Calculations on a neutral Be-site vacancy (V_Be) (10-fold site) in rhombohedral Be17 Zr2 in R-3m (38-atom cell, Be-rich) with PBEsol yield a formation energy of 2.01 eV.
With MACE-MPA-0 (machine-learned potential), we obtain for Mo substituting for Ga in chalcopyrite AgGaS2 in I-42d (1 in 10) a substitution energy of 1.73 eV.
With HSE03, we obtain for monoclinic Hf1 S2 Se2 Zr1 in C2/m a computed smallest direct gap of 1.312 eV and a hole mass (harmonic mean over directions) of 0.672 m_e.
Calculations on monoclinic Cd4 S1 Se2 Sn1 Te2 in C2/m with HSE06 yield a density of states within about 0.4 eV of the Fermi level of 0.083 states/eV per atom.